Computed values

clean Cu(111) surface, reaction Ru(tmm)(CO)3 → Ru(tmm)(CO)2* + CO* (Ru(tmm)(CO)3 = tricarbonyl(trimethylenemethane)ruthenium) at a full inhibitor layer of isopropanol (bound by iPrOH → C3H7O* + ½ H2; 3.4 per nm²), less one molecule per cell,, 1.48 nm² supercell, gas pressure 10 Pa
functional: transition-state theory on rev-vdW-DF2//r²SCAN+rVV10
remark: not checked against measurements; from a constrained structure, not a true saddle; the inhibitors move aside, over an unknown barrier; the product can fall back, so it assumes a further step that takes 1 s; the top may be a constrained point on the way into the layer; with estimated vibrations
log10(r_net / s⁻¹) per site at 150 °C, competing reactions neglected: -9.8
log10(r_net / s⁻¹) per site at 250 °C, competing reactions neglected: -10.5
log10(r_net / s⁻¹) per site at 350 °C, competing reactions neglected: -10.9

bare TiN(100) slab, reaction [C6H6N]* + ZrCl4 → Cl* + [C6H6N]ZrCl3 at a full inhibitor layer of aniline (bound by aniline → C6H6N* + ½ H2; 4.5 per nm²), 1.78 nm² supercell, gas pressure 10 Pa
functional: transition-state theory on optB88-vdW//r²SCAN+rVV10
remark: not checked against measurements; from a constrained structure, not a true saddle; in the adsorbed product the ligand only bridges to the surface; the constraint may raise the top; with estimated vibrations
log10(r_net / s⁻¹) per site at 150 °C, competing reactions neglected: -15.9
log10(r_net / s⁻¹) per site at 250 °C, competing reactions neglected: -13.1
log10(r_net / s⁻¹) per site at 350 °C, competing reactions neglected: -11.2

amorphous HfO2 with 6.7 OH per nm², reaction [C6H4N3]* + Hf(NMe2)4 → NMe2* + [C6H4N3]Hf(NMe2)3* (Hf(NMe2)4 = tetrakis(dimethylamido)hafnium) at a full inhibitor layer of benzotriazole (bound by benzotriazole + OH* → C6H4N3* + H2O; 4.2 per nm²), less one molecule per cell,, 1.19 nm² cell, gas at 10 Pa
functional: transition-state theory on rev-vdW-DF2//r²SCAN+rVV10
remark: not checked against measurements; from a constrained structure, not a true saddle; in the adsorbed product the ligand only bridges to the surface; one patch of a glass that a learned potential made; the product can fall back, so it assumes a further step that takes 1 s; the top is only an upper limit; the top may be a constrained point on the way into the layer; the top of the way in, as none of the reaction's own was located; with estimated vibrations
log10(r_net / s⁻¹) per site at 150 °C, competing reactions neglected: -15.7
log10(r_net / s⁻¹) per site at 250 °C, competing reactions neglected: -15.1
log10(r_net / s⁻¹) per site at 350 °C, competing reactions neglected: -16.0

clean W(110) surface, reaction MoCl5 → MoCl5* (between the inhibitors) at a full inhibitor layer of FC6H4NH2 (bound by FC6H4NH2 → C6H5NF* + ½ H2; 2.7 per nm²), 1.48 nm² supercell, gas pressure 10 Pa
functional: transition-state theory on optB88-vdW//r²SCAN+rVV10
remark: not checked against measurements; each molecule is taken to wait as the bound ion; from a constrained structure, not a true saddle; the adsorbed precursor is ionized, so this holds only at about one per cell; the inhibitors move aside, over an unknown barrier; the top may be a constrained point on the way into the layer; with estimated vibrations
log10(r_net / s⁻¹) per site at 250 °C, competing reactions neglected: -8.7
log10(r_net / s⁻¹) per site at 400 °C, competing reactions neglected: -5.5
log10(r_net / s⁻¹) per site at 550 °C, competing reactions neglected: -4.7

clean Ru(0001) surface, reaction HfCl4 → HfCl4* (between the inhibitors) at a full inhibitor layer of butyltrihydroxysilane (bound by Si(nBu)(OH)3 → SiC4H11O3* + ½ H2; 5.1 per nm²), less one molecule per cell,, 1.57 nm² supercell, gas pressure 10 Pa
functional: transition-state theory on rev-vdW-DF2//r²SCAN+rVV10
remark: not checked against measurements; from a constrained structure, not a true saddle; the reference layer relaxed to a lower form; the top may be a constrained point on the way into the layer; with estimated vibrations
log10(r_net / s⁻¹) per site at 150 °C, competing reactions neglected: -8.2
log10(r_net / s⁻¹) per site at 250 °C, competing reactions neglected: -6.7
log10(r_net / s⁻¹) per site at 350 °C, competing reactions neglected: -5.7

amorphous Si₃N₄ with 4.3×10¹⁴ cm⁻² NH₂ and 4.3×10¹⁴ cm⁻² NH, reaction [C8H18O3P]* + Ru(tmm)(CO)3 → [C8H18O3P]Ru(tmm)(CO)2* + CO (Ru(tmm)(CO)3 = tricarbonyl(trimethylenemethane)ruthenium) at a full inhibitor layer of octylphosphonic acid (bound by OctPO3H2 + NH2* → PC8H18O3* + NH3; 4.3 per nm²), less one molecule per cell,, 1.16 nm² supercell, gas pressure 10 Pa
functional: transition-state theory on ωB97M-V//r²SCAN+rVV10
remark: not checked against measurements; a lower path may exist; a structure isn't fully relaxed; energies may be too low, as the slab itself rearranged; from a constrained structure, not a true saddle; its edge-sharing tetrahedra may be unusually reactive; one patch of a glass that a learned potential made; the final products' energy is unknown; the reference layer relaxed to a lower form; the slab has a lower form; with estimated vibrations
log10(r_net / s⁻¹) per site at 150 °C, competing reactions neglected: -50.5
log10(r_net / s⁻¹) per site at 250 °C, competing reactions neglected: -40.9
log10(r_net / s⁻¹) per site at 350 °C, competing reactions neglected: -34.3

CoSi₂(111) (bare, Si-Co-Si termination), reaction Hf(NMe2)4 → C8H23HfN4* + H* (by C-H scission; Hf(NMe2)4 = tetrakis(dimethylamido)hafnium) at a full inhibitor layer of (dimethylamino)trimethylsilane (bound by SiMe3(NMe2) → SiC5H14N* + H*; 2.7 per nm²), less one molecule per cell,, 1.10 nm² supercell, gas pressure 10 Pa
functional: transition-state theory on rev-vdW-DF2//r²SCAN+rVV10
remark: not checked against measurements; assumes that the H is carried off; with estimated vibrations
log10(r_net / s⁻¹) per site at 150 °C, competing reactions neglected: -16.1
log10(r_net / s⁻¹) per site at 250 °C, competing reactions neglected: -14.7
log10(r_net / s⁻¹) per site at 350 °C, competing reactions neglected: -13.7

disordered RuO₂ adlayer on Ru(0001) with surface OH coverage of 3.8 per nm² (model of native RuOx on Ru), reaction O-H* + Ta(NMe2)5 → O-Ta(NMe2)4* + HNMe2 (Ta(NMe2)5 = pentakis(dimethylamido)tantalum), 1.57 nm² supercell, gas pressure 10 Pa
functional: transition-state theory on rev-vdW-DF2//r²SCAN+rVV10
remark: this method missed its lab check on sticking probabilities; a structure isn't fully relaxed; its electronic state is in doubt; one patch of a glass that a learned potential made
log10(r_net / s⁻¹) per site at 150 °C, competing reactions neglected: 4.1
log10(r_net / s⁻¹) per site at 250 °C, competing reactions neglected: 4.1
log10(r_net / s⁻¹) per site at 350 °C, competing reactions neglected: 4.0
log10(r_net / s⁻¹) per site at 450 °C, competing reactions neglected: 4.0

methyl-terminated amorphous SiO₂ with residual OH (2.8 Si-CH₃ and 1.4 OH per nm²), a model of SiOCH, reaction O-H* + NiCp2 → O-Ni(C5H5)* + CpH (NiCp2 = bis(cyclopentadienyl)nickel) at a full inhibitor layer of (dimethylamino)trimethylsilane (bound by SiMe3(NMe2) + H* → SiC3H9* + C2H7N; 0.7 per nm²), 1.45 nm² supercell, gas pressure 10 Pa
functional: transition-state theory on optB88-vdW//r²SCAN+rVV10
remark: not checked against measurements; one patch of a glass that a learned potential made; the slab may have a lower form; with estimated vibrations
log10(r_net / s⁻¹) per site at 150 °C, competing reactions neglected: -5.5
log10(r_net / s⁻¹) per site at 250 °C, competing reactions neglected: -4.5
log10(r_net / s⁻¹) per site at 350 °C, competing reactions neglected: -3.9

wurtzite ZnO(0001) surface hydroxylated with 5.6 OH/nm² at bridging sites, reaction Mo(CO)6 → Mo(CO)5* + CO, 1.08 nm² supercell, gas pressure 10 Pa
functional: transition-state theory on HSE06-D3(BJ)//r²SCAN+rVV10
remark: r2SCAN+rVV10 missed its lab check on sticking probabilities; the polar slab has an unscreened field
log10(r_net / s⁻¹) per site at 150 °C, competing reactions neglected: -4.7
log10(r_net / s⁻¹) per site at 250 °C, competing reactions neglected: -3.8
log10(r_net / s⁻¹) per site at 350 °C, competing reactions neglected: -3.2
log10(r_net / s⁻¹) per site at 450 °C, competing reactions neglected: -2.7

bare WC(0001), ending in W, reaction HfCl4 → HfCl3* + Cl* at a full inhibitor layer of aniline (bound by aniline → C6H6N* + ½ H2; 3.4 per nm²), 0.88 nm² cell, gas at 10 Pa
functional: transition-state theory on optB88-vdW//r²SCAN+rVV10
remark: not checked against measurements; the inhibitors move aside, over an unknown barrier; the layer has a lower form; with estimated vibrations
log10(r_net / s⁻¹) per site at 150 °C, competing reactions neglected: -3.9
log10(r_net / s⁻¹) per site at 250 °C, competing reactions neglected: -3.3
log10(r_net / s⁻¹) per site at 350 °C, competing reactions neglected: -2.8

model native oxide of Cu: Cu₂O(100), bridging OH coverage 5.6 per nm², reaction Ru(cymene)(chd) → C16H21Ru* + H* (by C-H scission, and then H2O leaves to the gas, taking the surface's OH with it; Ru(cymene)(chd) = (1,3-cyclohexadiene)(p-cymene)ruthenium), 1.43 nm² supercell, gas pressure 10 Pa
functional: transition-state theory on rev-vdW-DF2//r²SCAN+rVV10
remark: this method missed its lab check on sticking probabilities; a lower path may exist; an upper limit; crowded by its periodic images
log10(r_net / s⁻¹) per site at 150 °C, competing reactions neglected: -7.2
log10(r_net / s⁻¹) per site at 250 °C, competing reactions neglected: -6.2
log10(r_net / s⁻¹) per site at 350 °C, competing reactions neglected: -5.5
log10(r_net / s⁻¹) per site at 450 °C, competing reactions neglected: -4.9

Mo(110)-(2×1)-O (0.5 ML, threefold hollow sites), reaction Ru(tmm)(CO)3 → C7H5O3Ru* + H* (by C-H scission, on the surface's metal atoms; Ru(tmm)(CO)3 = tricarbonyl(trimethylenemethane)ruthenium), 1.12 nm² supercell, gas pressure 10 Pa
functional: transition-state theory on r²SCAN+rVV10
remark: this method missed its lab check on sticking probabilities; a lower, reacted state exists; assumes that the H is carried off; the saddle may be that of another motion
log10(r_net / s⁻¹) per site at 150 °C, competing reactions neglected: -1.6
log10(r_net / s⁻¹) per site at 250 °C, competing reactions neglected: -1.5
log10(r_net / s⁻¹) per site at 350 °C, competing reactions neglected: -1.4
log10(r_net / s⁻¹) per site at 450 °C, competing reactions neglected: -1.3

amorphous WO3 with 4.1 OH per nm² (a model of tungsten's native oxide), carrying the product of Ru(PhEt)(Et-chd) → Ru(PhEt)* + Et-chd, reaction Ru(PhEt)* + H2 → Ru(H2)* + PhEt, 1.46 nm² supercell, gas pressure 10 Pa
functional: transition-state theory on r²SCAN+rVV10
remark: not checked against measurements; a lower path may exist; a spin crossing wasn't calculated; one patch of a glass that a learned potential made; the adsorbed product is no minimum; the precursor's own reaction is doubtful; the products lie above the transition state; the saddle covers only an earlier part of the step
log10(r_net / s⁻¹) per site at 150 °C, competing reactions neglected: -17.8
log10(r_net / s⁻¹) per site at 250 °C, competing reactions neglected: -12.8
log10(r_net / s⁻¹) per site at 350 °C, competing reactions neglected: -9.4
log10(r_net / s⁻¹) per site at 450 °C, competing reactions neglected: -7.1

amorphous MoO3 with 4.1 OH per nm² (a model of molybdenum's native oxide), reaction O-[C6H11]* + Ru(EtCp)2 → O-Ru(EtCp)* + [C6H11]EtCp (Ru(EtCp)2 = bis(ethylcyclopentadienyl)ruthenium) at a full inhibitor layer of 3-hexyne (bound by hexyne + H* → C6H11*; 2.7 per nm²), less one molecule per cell,, 1.46 nm² cell, gas at 10 Pa
functional: transition-state theory on r²SCAN+rVV10
remark: not checked against measurements; one patch of a glass that a learned potential made; with estimated vibrations
log10(r_net / s⁻¹) per site at 150 °C, competing reactions neglected: -34.6
log10(r_net / s⁻¹) per site at 250 °C, competing reactions neglected: -28.2
log10(r_net / s⁻¹) per site at 350 °C, competing reactions neglected: -23.8

w-CoO(0001) with a bridging OH density of 5.7 × 10¹⁴ cm⁻² (Co native oxide model), reaction O-H* + HfCl4 → O-HfCl3* + HCl at a full inhibitor layer of (dimethylamino)trimethylsilane (bound by SiMe3(NMe2) + H* → SiC3H9* + C2H7N; 2.8 per nm²), 1.40 nm² supercell, gas pressure 10 Pa
functional: transition-state theory on optB88-vdW//r²SCAN+rVV10
remark: not checked against measurements; from a constrained structure, not a true saddle; other bonds change too; the inhibitors move aside, over an unknown barrier; the top may be a constrained point on the way into the layer; this method nearly closes the oxide's gap; with estimated vibrations
log10(r_net / s⁻¹) per site at 150 °C, competing reactions neglected: -17.8
log10(r_net / s⁻¹) per site at 250 °C, competing reactions neglected: -14.9
log10(r_net / s⁻¹) per site at 350 °C, competing reactions neglected: -12.8

GaN(0001), with OH on three in four of the top Ga atoms and H2O on the rest, reaction Mo(CO)6 → Mo(CO)5* + CO, 1.05 nm² cell, gas at 10 Pa
functional: transition-state theory on r²SCAN+rVV10
remark: this method missed its lab check on sticking probabilities; the polar slab has an unscreened field; the slab has a lower form
log10(r_net / s⁻¹) per site at 150 °C, competing reactions neglected: -11.8
log10(r_net / s⁻¹) per site at 250 °C, competing reactions neglected: -9.6
log10(r_net / s⁻¹) per site at 350 °C, competing reactions neglected: -8.0
log10(r_net / s⁻¹) per site at 450 °C, competing reactions neglected: -6.9

amorphous Al₂O₃ with 7.2 OH/nm², reaction C8H17S* + H2 → OctSH + H* at a full inhibitor layer of 1-octanethiol (bound by OctSH + OH* → C8H17S* + H2O; 4.5 per nm²), 1.11 nm² supercell, gas pressure 10 Pa
functional: transition-state theory on optB88-vdW//r²SCAN+rVV10
remark: r2SCAN+rVV10 missed its lab check on layers' densities and losses; one patch of a glass that a learned potential made; the loss may only thin the layer; the slab has a lower form
log10(r_net / s⁻¹) per site at 150 °C, competing reactions neglected: -15.1
log10(r_net / s⁻¹) per site at 250 °C, competing reactions neglected: -11.6
log10(r_net / s⁻¹) per site at 350 °C, competing reactions neglected: -9.3
log10(r_net / s⁻¹) per site at 450 °C, competing reactions neglected: -7.6

clean Co(0001) surface, reaction Ru(tmm)(CO)3 → Ru(tmm)(CO)2* + CO* (Ru(tmm)(CO)3 = tricarbonyl(trimethylenemethane)ruthenium) at a full inhibitor layer of 3-hexyne (bound by hexyne → C6H9* + ½ H2; 3.4 per nm²), 1.47 nm² supercell, gas pressure 10 Pa
functional: transition-state theory on optB88-vdW//r²SCAN+rVV10
remark: not checked against measurements; from a constrained structure, not a true saddle; the top is only an upper limit; the top may be a constrained point on the way into the layer; with estimated vibrations
log10(r_net / s⁻¹) per site at 150 °C, competing reactions neglected: -21.9
log10(r_net / s⁻¹) per site at 250 °C, competing reactions neglected: -18.0
log10(r_net / s⁻¹) per site at 350 °C, competing reactions neglected: -15.3